W2Sn2SeTe7 (space group Pm) / optB88-vdW / DOS within ~0.4 eV of EF 0.549 states/eV per atom
Nb2LiNaO6 (space group R3, #146), -3.6% equibiaxial strain in (0001) / GGA-PBE (remark: doubtful) / effective mass of electrons 1.29 m_e
Ba4GeBr4 (space group P-43m, #215) / GGA-PBEsol (remark: doubtful: the gap is so narrow that the bands may be crossed or inverted) / calculated bandgap 0.04 eV
ZnMgSSe (space group Pmm2, #25), uniaxial [001] strain of +2%, laterally clamped / GGA-PBE / calculated lowest direct bandgap 1.877 eV
NiTiGeSi (space group Pm, #6) / MACE-MPA-0 (machine-learned potential) / V/N 14.3 Å3/atom
NbSSe (space group P-6m2), -3% uniaxial strain along [0001] / PBE+D3(BJ) / average transverse strain 0.229 %
GaAlP2 (space group P3m1, #156) / GGA-PBEsol / effective mass of electrons 0.28 m_e
GaBiO3 (space group R3c, #161), -2.25% equibiaxial strain in (0001) / PET-OMAD-S (machine-learned potential) / elastic strain energy 13.51 meV/atom / average in-plane normal stress (+ tensile, − compressive) -8.169 GPa
BiFeNb (space group F-43m, #216), with the lattice vectors of NbFeSb / r2SCAN meta-GGA / mean nearest-neighbour distance 2.565 Å / average of the 4 shortest interatomic distances from the Bi site 2.565 Å
Sc2CoSiP4 (space group P-6m2) / PET-OMat-S (machine-learned potential) / enthalpy of formation -0.26 eV atom⁻¹
Ni2Sr3Ge4O14 (space group C2, #5) / PBE+U / V/N 13.8 Å3/atom
NbP (space group P-6m2) / GGA-PBE / DOS within ~0.2 eV of EF 0.270 states/eV per atom
Nb3Ta2C5 (space group Immm, #71), under uniaxial strain of +1.5% in the [100] direction / PET-OMAD-S (machine-learned potential) / elastic strain energy 2.406 meV/atom / longitudinal stress in uniaxial tension (+) or compression (−) 4.677 GPa
Al4Te2SeS (space group P3m1, #156) / PBE+D3(BJ) / incompressibility 29 GPa
AgGdGe (space group P-62m, #189), +0.8% equibiaxial strain in (0001) / GGA-PBEsol / strain along the (0001) plane normal -0.737 %
AlNiReLu (space group F-43m, #216), +3.6% (001) biaxial strain, out-of-plane dimension fixed / GGA-PBEsol / mean nearest-neighbour distance 2.781 Å / minimum first-shell coordination distance d_min of Al 2.781 Å / longest Al bond length in the first coordination shell 2.781 Å